Relaxed structures from a DFT study of interstitial B at the Frank partial of vacancy type in Si (Fd-3m)

They can include metastable forms and reference structures, such as a clean host or a free molecule. Learned potentials proposed many of the starting structures, and made any amorphous part.

The defect in the dipole's cell (BSi616, net moment 1 μB), relaxed in r2SCAN:
617
Lattice="21.269 -20.057 -2.2998 19.0102 20.057 1.6686 0 0 15.3992" pbc="T T T"
Si 29.518 -3.279 -0.664
Si 34.029 -6.041 -0.573
Si 34.03 -3.639 -0.587
Si 36.266 -2.783 -0.605
Si 31.86 -7.063 -0.55
Si 22.996 -13.387 -0.355
Si 23.024 -11.037 -0.361
Si 29.715 -10.602 -0.444
Si 25.251 -10.172 -0.392
Si 25.273 -7.818 -0.394
Si 20.754 -7.279 -0.353
Si 27.454 -6.828 -0.437
Si 20.752 -4.97 -0.351
Si 27.446 -4.468 -0.419
Si 22.956 -4.193 -0.354
Si 18.602 -1.134 -0.375
Si 18.435 -17.273 -0.32
Si 20.709 -16.523 -0.334
Si 20.74 -14.173 -0.331
Si 16.218 -13.278 -0.287
Si 16.221 -10.923 -0.285
Si 18.5 -10.317 -0.323
Si 18.515 -8 -0.333
Si 14.022 -6.873 -0.29
Si 14.039 -4.54 -0.329
Si 16.345 -4.165 -0.345
Si 22.872 -1.906 -0.265
Si 11.763 -9.703 -0.187
Si 11.731 -7.317 -0.158
Si 24.911 1.147 -0.156
Si 7.359 -6.049 -0.08
Si 25.015 -1.113 -0.099
Si 7.391 -3.632 -0.039
Si 9.661 -2.883 -0.044
Si 0.563 0.394 0.033
Si 2.813 -0.38 0.051
Si 7.311 0.439 0.134
Si 9.548 -0.348 0.244
Si 28.669 0.339 0.749
Si 30.706 -3.892 1.312
Si 32.871 -2.844 1.327
Si 13.184 -1.364 1.272
Si 32.916 -0.39 1.267
Si 39.692 -0.378 1.318
Si 37.441 0.399 1.305
Si 30.711 -6.324 1.368
Si 15.463 -1.137 1.427
Si 32.959 3.757 1.403
Si 32.96 6.15 1.423
Si 26.371 -13.259 1.541
Si 26.397 -10.883 1.528
Si 28.578 -9.885 1.486
Si 28.606 -7.496 1.48
Si 24.134 -7.132 1.546
Si 15.444 1.128 1.522
Si 30.702 3.111 1.541
Si 28.559 7.372 1.505
Si 28.524 9.756 1.527
Si 21.86 -17.285 1.588
Si 24.12 -16.489 1.577
Si 17.328 -14.111 1.631
Si 24.142 -14.127 1.567
Si 19.603 -13.415 1.601
Si 19.63 -11.076 1.598
Si 21.884 -10.31 1.57
Si 15.116 -10.081 1.648
Si 21.907 -7.977 1.568
Si 15.112 -7.738 1.631
Si 17.403 -7.234 1.594
Si 17.425 -4.937 1.58
Si 24.145 -4.803 1.563
Si 19.644 -4.221 1.573
Si 26.331 -3.839 1.561
Si 12.967 -3.65 1.594
Si 19.622 -1.916 1.553
Si 21.767 -1.148 1.61
Si 30.828 0.686 1.611
Si 21.753 1.153 1.648
Si 17.554 1.95 1.592
Si 23.966 4.184 1.634
Si 26.273 4.554 1.6
Si 26.276 6.893 1.593
Si 21.794 8.038 1.642
Si 21.804 10.358 1.644
Si 24.085 10.981 1.609
Si 24.095 13.343 1.624
Si 12.84 -10.629 1.723
Si 17.367 4.229 1.67
Si 12.778 4.419 1.736
Si 19.568 5.006 1.654
Si 19.555 7.313 1.666
Si 14.994 7.808 1.71
Si 15.024 10.168 1.717
Si 17.251 11.045 1.685
Si 17.278 13.398 1.688
Si 19.533 14.189 1.665
Si 19.558 16.539 1.676
Si 21.833 17.293 1.666
Si 8.414 -6.99 1.829
Si 10.659 -6.363 1.791
Si 10.663 -3.945 1.839
Si 23.91 1.91 1.751
Si 12.806 6.796 1.753
Si 10.567 10.59 1.771
Si 3.974 -3.55 1.914
Si 6.245 -2.8 1.903
Si 26.273 -1.537 1.858
Si 10.695 3.144 1.933
Si 6.231 3.659 1.939
Si 6.242 6.053 1.913
Si 8.421 7.051 1.879
Si 6.194 -0.388 2.034
Si 3.955 0.408 1.987
Si 3.995 2.801 1.951
Si 10.565 0.68 2.225
B 27.823 -0.328 2.397
Si 12.608 -0.115 3.138
Si 34.028 -3.642 3.248
Si 36.269 -2.785 3.24
Si 29.617 -0.769 3.187
Si 36.316 -0.39 3.226
Si 34.083 0.417 3.194
Si 31.855 -7.054 3.297
Si 34.029 -6.042 3.268
Si 29.651 -3.215 3.301
Si 34.044 2.84 3.307
Si 36.312 3.579 3.287
Si 29.715 -10.601 3.405
Si 27.487 -6.813 3.43
Si 27.534 -4.444 3.446
Si 16.462 -1.897 3.371
Si 14.229 1.585 3.438
Si 29.614 4.056 3.435
Si 29.615 6.45 3.432
Si 31.873 7.043 3.369
Si 18.446 -17.273 3.534
Si 20.717 -16.521 3.519
Si 20.745 -14.17 3.521
Si 23.001 -13.383 3.497
Si 23.031 -11.032 3.49
Si 18.483 -10.338 3.527
Si 25.26 -10.164 3.461
Si 18.498 -8.02 3.516
Si 25.295 -7.807 3.462
Si 20.738 -7.298 3.494
Si 20.731 -4.993 3.496
Si 14.038 -4.541 3.521
Si 16.345 -4.166 3.503
Si 22.931 -4.22 3.485
Si 22.747 -1.941 3.544
Si 18.607 -1.135 3.47
Si 18.572 1.166 3.513
Si 27.344 3.529 3.476
Si 25.187 7.767 3.519
Si 25.177 10.114 3.524
Si 27.447 10.68 3.469
Si 16.186 -13.316 3.562
Si 16.201 -10.954 3.565
Si 14.02 -6.874 3.561
Si 24.857 -1.143 3.629
Si 20.721 1.935 3.56
Si 13.98 3.869 3.634
Si 20.667 4.241 3.571
Si 16.168 4.822 3.604
Si 22.886 4.957 3.56
Si 16.163 7.149 3.625
Si 22.898 7.256 3.561
Si 18.389 7.998 3.595
Si 18.404 10.33 3.603
Si 13.881 10.886 3.648
Si 20.658 11.101 3.574
Si 13.904 13.265 3.643
Si 20.681 13.44 3.583
Si 16.131 14.14 3.616
Si 22.958 14.144 3.557
Si 16.147 16.505 3.615
Si 18.406 17.302 3.605
Si 11.76 -9.706 3.665
Si 11.73 -7.319 3.692
Si 24.938 1.124 3.67
Si 27.263 1.158 3.658
Si 11.669 7.488 3.691
Si 11.705 9.877 3.689
Si 7.358 -6.048 3.77
Si 7.39 -3.632 3.811
Si 9.66 -2.883 3.805
Si 9.562 6.32 3.803
Si 2.814 -0.379 3.9
Si 0.566 0.395 3.881
Si 7.367 2.875 3.867
Si 9.55 3.89 3.852
Si 7.311 0.44 3.985
Si 9.549 -0.347 4.096
Si 30.717 0.339 5.046
Si 13.178 -1.363 5.119
Si 32.959 -0.429 5.092
Si 30.735 -6.359 5.25
Si 30.769 -3.946 5.219
Si 32.92 -2.872 5.19
Si 39.701 -0.378 5.17
Si 37.457 0.399 5.158
Si 32.884 3.66 5.244
Si 28.582 -9.894 5.343
Si 28.62 -7.51 5.341
Si 15.456 -1.137 5.271
Si 30.616 2.904 5.272
Si 32.922 6.081 5.274
Si 21.861 -17.287 5.441
Si 24.12 -16.49 5.428
Si 24.143 -14.128 5.419
Si 19.597 -13.421 5.449
Si 26.372 -13.261 5.393
Si 19.624 -11.082 5.447
Si 26.399 -10.886 5.381
Si 21.878 -10.316 5.419
Si 21.898 -7.983 5.415
Si 17.396 -7.24 5.443
Si 24.125 -7.139 5.39
Si 17.419 -4.942 5.429
Si 24.128 -4.812 5.4
Si 19.637 -4.226 5.421
Si 26.318 -3.864 5.377
Si 12.965 -3.65 5.443
Si 19.607 -1.92 5.408
Si 15.441 1.128 5.363
Si 17.549 1.951 5.426
Si 26.275 4.501 5.402
Si 26.277 6.856 5.418
Si 28.55 7.379 5.367
Si 28.517 9.76 5.385
Si 17.319 -14.122 5.478
Si 15.109 -10.091 5.496
Si 15.107 -7.746 5.48
Si 21.749 -1.153 5.462
Si 21.745 1.148 5.486
Si 17.365 4.23 5.515
Si 23.963 4.174 5.481
Si 19.566 5.007 5.497
Si 19.552 7.314 5.512
Si 21.791 8.04 5.486
Si 21.802 10.359 5.491
Si 17.251 11.044 5.533
Si 24.083 10.982 5.453
Si 24.094 13.344 5.472
Si 17.278 13.397 5.536
Si 19.533 14.188 5.513
Si 19.559 16.539 5.525
Si 21.833 17.295 5.514
Si 12.836 -10.641 5.57
Si 10.657 -6.364 5.641
Si 26.07 -1.576 5.559
Si 23.903 1.899 5.563
Si 12.78 4.418 5.586
Si 12.806 6.795 5.603
Si 14.995 7.807 5.56
Si 15.024 10.167 5.566
Si 10.565 10.596 5.618
Si 8.411 -6.989 5.681
Si 10.661 -3.946 5.688
Si 8.421 7.052 5.729
Si 3.973 -3.547 5.762
Si 6.245 -2.799 5.753
Si 27.702 0.131 5.794
Si 3.952 0.408 5.839
Si 3.994 2.8 5.802
Si 10.697 3.144 5.783
Si 6.231 3.659 5.79
Si 6.242 6.053 5.764
Si 6.192 -0.387 5.885
Si 10.571 0.68 6.077
Si 29.676 -0.694 6.883
Si 12.616 -0.116 6.992
Si 34.082 0.405 7.032
Si 34.041 -6.053 7.126
Si 34.055 -3.656 7.112
Si 29.589 -3.163 7.107
Si 36.284 -2.788 7.096
Si 36.316 -0.393 7.071
Si 34.03 2.821 7.148
Si 36.3 3.571 7.132
Si 31.874 -7.078 7.166
Si 16.443 -1.899 7.219
Si 29.621 3.978 7.221
Si 31.868 7.026 7.213
Si 22.997 -13.385 7.346
Si 23.028 -11.034 7.339
Si 29.72 -10.608 7.261
Si 25.257 -10.164 7.309
Si 25.288 -7.805 7.307
Si 20.734 -7.299 7.343
Si 27.479 -6.805 7.27
Si 20.727 -4.993 7.343
Si 27.506 -4.43 7.28
Si 22.927 -4.219 7.331
Si 18.581 -1.135 7.315
Si 14.239 1.583 7.288
Si 29.625 6.399 7.257
Si 25.183 7.758 7.346
Si 27.444 10.681 7.322
Si 18.432 -17.276 7.383
Si 20.708 -16.524 7.368
Si 20.74 -14.174 7.369
Si 16.183 -13.321 7.41
Si 16.197 -10.958 7.413
Si 18.48 -10.341 7.376
Si 18.495 -8.022 7.365
Si 14.017 -6.878 7.409
Si 14.034 -4.544 7.37
Si 16.339 -4.169 7.352
Si 22.748 -1.94 7.39
Si 18.551 1.166 7.352
Si 20.695 1.937 7.388
Si 27.314 3.671 7.372
Si 20.658 4.243 7.416
Si 22.876 4.96 7.401
Si 22.892 7.258 7.405
Si 18.39 7.996 7.444
Si 25.175 10.109 7.361
Si 20.658 11.1 7.423
Si 20.681 13.439 7.432
Si 22.956 14.148 7.403
Si 11.759 -9.71 7.511
Si 11.728 -7.322 7.54
Si 24.857 -1.123 7.469
Si 24.84 1.145 7.538
Si 13.983 3.866 7.484
Si 16.171 4.82 7.454
Si 16.164 7.147 7.475
Si 11.67 7.49 7.54
Si 11.704 9.88 7.538
Si 18.404 10.329 7.452
Si 13.881 10.888 7.496
Si 13.904 13.267 7.489
Si 16.132 14.138 7.466
Si 16.148 16.502 7.463
Si 18.408 17.301 7.453
Si 7.357 -6.046 7.62
Si 27.12 1.378 7.638
Si 7.391 -3.63 7.661
Si 9.661 -2.882 7.655
Si 0.563 0.393 7.739
Si 7.367 2.875 7.717
Si 9.551 3.89 7.701
Si 9.563 6.32 7.652
Si 2.813 -0.381 7.755
Si 7.311 0.44 7.835
Si 9.549 -0.347 7.945
Si 30.726 0.355 8.831
Si 32.959 -0.429 8.929
Si 30.731 -3.898 9.035
Si 32.907 -2.868 9.027
Si 13.191 -1.362 8.977
Si 39.687 -0.379 9.027
Si 37.434 0.396 9.017
Si 30.722 -6.332 9.081
Si 15.471 -1.137 9.135
Si 30.613 2.903 9.106
Si 32.881 3.654 9.088
Si 32.919 6.076 9.121
Si 26.371 -13.259 9.241
Si 26.398 -10.883 9.228
Si 28.579 -9.887 9.188
Si 28.615 -7.498 9.183
Si 24.12 -7.143 9.238
Si 24.114 -4.817 9.249
Si 26.303 -3.872 9.222
Si 19.583 -1.923 9.249
Si 15.448 1.129 9.218
Si 28.553 7.355 9.201
Si 28.522 9.745 9.227
Si 21.859 -17.287 9.289
Si 24.119 -16.49 9.277
Si 17.315 -14.124 9.327
Si 24.142 -14.127 9.267
Si 19.593 -13.424 9.298
Si 19.621 -11.085 9.296
Si 21.876 -10.318 9.268
Si 15.107 -10.093 9.345
Si 21.893 -7.986 9.264
Si 15.104 -7.748 9.329
Si 17.393 -7.242 9.292
Si 17.414 -4.945 9.278
Si 19.631 -4.228 9.269
Si 12.969 -3.648 9.294
Si 21.718 -1.149 9.294
Si 21.668 1.152 9.333
Si 17.559 1.949 9.285
Si 23.939 4.194 9.332
Si 26.24 4.588 9.279
Si 19.566 5.006 9.349
Si 26.26 6.919 9.276
Si 21.791 8.038 9.337
Si 21.802 10.358 9.341
Si 24.08 10.99 9.29
Si 24.092 13.35 9.315
Si 12.833 -10.642 9.418
Si 26.049 -1.588 9.397
Si 23.799 1.926 9.412
Si 17.367 4.228 9.368
Si 12.781 4.416 9.433
Si 12.808 6.793 9.449
Si 19.552 7.313 9.363
Si 14.996 7.807 9.409
Si 15.025 10.167 9.414
Si 17.253 11.043 9.383
Si 17.278 13.396 9.387
Si 19.534 14.188 9.364
Si 19.558 16.539 9.376
Si 21.832 17.293 9.365
Si 8.416 -6.989 9.528
Si 10.66 -6.36 9.489
Si 10.664 -3.942 9.537
Si 10.574 10.579 9.48
Si 3.974 -3.551 9.614
Si 6.245 -2.8 9.604
Si 27.697 0.094 9.563
Si 10.697 3.143 9.632
Si 6.232 3.658 9.64
Si 6.243 6.051 9.615
Si 8.423 7.047 9.582
Si 6.193 -0.388 9.736
Si 3.953 0.407 9.69
Si 3.995 2.8 9.652
Si 10.569 0.68 9.926
Si 29.687 -0.661 10.682
Si 12.614 -0.112 10.841
Si 29.58 -3.147 10.947
Si 36.271 -2.788 10.944
Si 36.278 -0.393 10.933
Si 34.027 0.402 10.904
Si 31.869 -7.081 10.99
Si 34.034 -6.05 10.971
Si 34.038 -3.652 10.957
Si 34.014 2.819 11.002
Si 36.289 3.568 10.982
Si 29.717 -10.607 11.104
Si 27.478 -6.8 11.117
Si 27.501 -4.422 11.125
Si 16.476 -1.895 11.083
Si 14.239 1.586 11.14
Si 29.614 3.966 11.074
Si 29.621 6.393 11.107
Si 31.863 7.025 11.059
Si 18.433 -17.273 11.23
Si 20.709 -16.523 11.216
Si 20.741 -14.172 11.218
Si 22.998 -13.384 11.194
Si 23.028 -11.032 11.188
Si 18.479 -10.342 11.226
Si 25.257 -10.162 11.157
Si 18.493 -8.023 11.215
Si 25.287 -7.803 11.155
Si 20.731 -7.302 11.192
Si 20.719 -4.997 11.193
Si 14.041 -4.537 11.221
Si 16.348 -4.163 11.205
Si 22.915 -4.223 11.179
Si 22.695 -1.948 11.224
Si 18.623 -1.135 11.191
Si 18.555 1.166 11.222
Si 27.299 3.704 11.198
Si 25.168 7.817 11.193
Si 25.168 10.149 11.208
Si 27.448 10.681 11.166
Si 16.18 -13.321 11.259
Si 16.196 -10.957 11.263
Si 14.024 -6.87 11.259
Si 24.787 -1.124 11.283
Si 27.02 1.41 11.305
Si 20.697 1.938 11.272
Si 13.982 3.869 11.334
Si 20.657 4.245 11.273
Si 16.171 4.821 11.305
Si 22.873 4.963 11.266
Si 16.164 7.149 11.326
Si 22.89 7.264 11.261
Si 18.391 7.996 11.296
Si 18.405 10.329 11.303
Si 13.886 10.882 11.349
Si 20.658 11.1 11.274
Si 13.912 13.26 11.346
Si 20.681 13.439 11.283
Si 16.136 14.137 11.319
Si 22.958 14.141 11.255
Si 16.155 16.501 11.32
Si 18.411 17.301 11.308
Si 11.766 -9.698 11.358
Si 11.733 -7.312 11.389
Si 24.758 1.144 11.35
Si 11.675 7.477 11.391
Si 11.715 9.862 11.39
Si 7.359 -6.049 11.469
Si 7.391 -3.632 11.51
Si 9.662 -2.883 11.505
Si 9.565 6.315 11.504
Si 2.81 -0.381 11.604
Si 0.558 0.393 11.588
Si 7.368 2.873 11.567
Si 9.552 3.887 11.552
Si 7.312 0.439 11.685
Si 9.55 -0.347 11.794
Si 30.616 0.34 12.734
Si 13.184 -1.362 12.821
Si 32.887 -0.431 12.813
Si 30.729 -6.36 12.91
Si 30.738 -3.947 12.851
Si 32.893 -2.874 12.881
Si 39.681 -0.378 12.875
Si 37.425 0.398 12.865
Si 32.863 3.657 12.938
Si 28.578 -9.89 13.034
Si 28.609 -7.504 13.028
Si 15.462 -1.136 12.978
Si 30.587 2.904 12.988
Si 32.913 6.08 12.97
Si 21.859 -17.286 13.137
Si 24.119 -16.49 13.126
Si 24.141 -14.127 13.116
Si 19.598 -13.419 13.147
Si 26.371 -13.26 13.09
Si 19.625 -11.079 13.145
Si 26.396 -10.885 13.077
Si 21.878 -10.315 13.117
Si 21.894 -7.983 13.112
Si 17.406 -7.23 13.144
Si 24.118 -7.141 13.085
Si 17.429 -4.932 13.131
Si 24.111 -4.814 13.096
Si 19.649 -4.218 13.127
Si 26.29 -3.861 13.061
Si 12.968 -3.649 13.144
Si 19.654 -1.911 13.13
Si 15.443 1.13 13.073
Si 17.552 1.951 13.145
Si 26.234 4.671 13.086
Si 26.258 6.979 13.102
Si 28.563 7.369 13.051
Si 28.53 9.755 13.075
Si 17.32 -14.114 13.176
Si 15.12 -10.076 13.195
Si 15.116 -7.734 13.179
Si 25.94 -1.585 13.227
Si 21.809 -1.146 13.201
Si 27.514 0.133 13.174
Si 21.718 1.156 13.205
Si 17.366 4.229 13.22
Si 23.954 4.186 13.189
Si 19.566 5.007 13.205
Si 19.553 7.314 13.216
Si 21.791 8.042 13.192
Si 21.802 10.361 13.193
Si 17.254 11.043 13.236
Si 24.083 10.985 13.157
Si 24.094 13.346 13.174
Si 17.28 13.396 13.24
Si 19.535 14.187 13.216
Si 19.56 16.538 13.228
Si 21.834 17.292 13.217
Si 12.845 -10.618 13.267
Si 10.659 -6.362 13.34
Si 23.866 1.91 13.312
Si 12.781 4.415 13.287
Si 12.809 6.791 13.304
Si 14.997 7.806 13.262
Si 15.026 10.167 13.269
Si 10.572 10.578 13.314
Si 8.415 -6.991 13.377
Si 10.663 -3.944 13.388
Si 8.422 7.048 13.428
Si 3.975 -3.55 13.465
Si 6.246 -2.801 13.453
Si 3.954 0.407 13.537
Si 3.994 2.8 13.501
Si 10.697 3.142 13.483
Si 6.231 3.658 13.489
Si 6.242 6.051 13.463
Si 6.194 -0.388 13.584
Si 10.569 0.679 13.776
Si 29.313 -0.913 14.299
Si 12.612 -0.115 14.69
Si 34.023 0.426 14.744
Si 36.274 -0.387 14.782
Si 34.02 2.845 14.848
Si 36.297 3.577 14.83
Si 16.459 -1.897 14.922
Si 27.133 1.596 14.935
Si 31.884 7.056 14.908
Si 14.234 1.584 14.993
Si 27.317 3.859 14.986
Si 29.649 4.014 14.957
Si 29.645 6.426 14.963
Si 27.448 10.679 15.015
Si 18.564 1.166 15.072
Si 20.711 1.936 15.126
Si 20.662 4.242 15.124
Si 22.88 4.961 15.115
Si 22.896 7.261 15.111
Si 25.184 7.775 15.073
Si 18.391 7.996 15.148
Si 25.176 10.12 15.075
Si 20.659 11.1 15.126
Si 20.682 13.439 15.135
Si 22.959 14.144 15.108
Si 13.982 3.867 15.187
Si 16.17 4.821 15.157
Si 16.165 7.148 15.177
Si 11.671 7.487 15.24
Si 11.706 9.876 15.239
Si 18.406 10.329 15.154
Si 13.881 10.889 15.199
Si 13.903 13.269 15.197
Si 16.131 14.14 15.168
Si 16.146 16.505 15.168
Si 18.405 17.302 15.156
Si 7.367 2.874 15.416
Si 9.55 3.89 15.401
Si 9.563 6.319 15.352
